| Crystal | Space group | System | Functional | Remark | Result |
|---|---|---|---|---|---|
| ZrO₂ (polar orthorhombic, No. 29) doped with Al on 3.12% of cation sites and Cl on 1.56% of anion sites | - | zero pressure, one Zr₃₁AlO₆₃Cl SQS | r²SCAN+rVV10 | - | effective coordination number of Cl 2.6; mean bond length of Cl 2.396 Å |
| asymmetric-dimer Si₀.₅Ge₀.₅(100)-p(2×2) dosed from the pristine state to 6.5 adsorbed F per nm² | - | removal of one surface atom as SiF4(g), in-plane supercell area: 1.23 nm2 | r²SCAN+rVV10 | not checked against measurements; a rebuilt layer, which a real surface needn't reach; an upper bound; one random arrangement of the alloy | removal energy (at the easiest site found, with any ligands taken from the surface) 1.70 eV |
| β-phase Si₃N₄(0001) with surface group densities of 6.0 nm⁻² (NH₂) and 6.0 nm⁻² (NH) | - | reaction N-H* + SbCl3 → N-SbCl2* + HCl (first ligand exchange), 1.50 nm² simulation cell | ωB97M-V//r²SCAN+rVV10 | not checked against measurements | adsorption energy before reaction (negative if bound) -1.31 eV; reaction energy (from the separated reactants to the separated products) 0.26 eV; reaction energy (from the separated reactants to the separated products, at the best site found) 0.13 eV |
| interstitial H near the interfaces of the Hf₀.₅Zr₀.₅O₂/SiO₂ stack on Si(001) | - | d = 0.7 Å into a-SiO₂ from the first SiO₂/Hf₀.₅Zr₀.₅O₂ interface (interface 2), 1×O in the +1 state, 1×Hf in the -1 state | HSE06 hybrid DFT | one site in one model; shallow levels aren't counted; its depth differs with its charge | stable charge with the Fermi level at the VBM of Si 1 e; stable charge with the Fermi level at the CBM of Si -1 e |
| InAl₃P₄ (indium aluminum phosphide) | P4̄3m | Hf-on-In substitution, alloy with ordered site occupancies | HSE06 hybrid DFT | - | distance from the Hf atom to its nearest neighbour, P (charge +1) 2.50 Å; displacement of the Hf atom from the lattice site (charge +1) 0.02 Å; distance from the Hf atom to its nearest neighbour, P (charge 0) 2.51 Å; displacement of the Hf atom from the lattice site (charge 0) 0.01 Å |
| Zr | P6₃/mmc | gold on the zirconium site at the prism-plane a-type edge dislocation, Burgers vector b = 1/3⟨11-20⟩, dislocation line ∥ [0001], glide plane (11̄00), defect spacing along the line 10.2 Å | GGA-PBEsol | the same calculation in r2SCAN missed its lab check in other metals | binding energy to the dislocation (positive if they attract) 0.66 eV |
| Nb at the coincidence interface of Ru(0001) with Ti-terminated TiN(111) | - | one solute atom per 1.01 nm², matched at 16:13 surface cells, rotated by 13.9°, TiN strained by 0.3% and 0.3% | r2SCAN meta-GGA | this method missed its lab check; an idealized interface, with no sites tried inside the TiN; the conductor would break within itself first | Rice-Wang change in the work of separation per solute atom (negative if embrittling) (solute on the Ru fracture surface) -0.39 eV; change in the work of separation per area (solute on the Ru fracture surface) -0.06 J/m² |
| In-Zn-O in the amorphous phase (In:Zn at. ratio 2:1) | - | O atom (bonded to 1 In and 3 Zn; 2.75 Å from the defect) at interstitial H (charge +1; as a hydroxyl; nearest metals Zn at 2.3 Å, Zn at 2.4 Å, In at 2.7 Å, Zn at 2.9 Å and In at 2.9 Å) | HSE06 on r²SCAN geometries | such values missed their lab check; a learned potential made the glass | quadrupole coupling C_Q of ¹⁷O 4.46 MHz |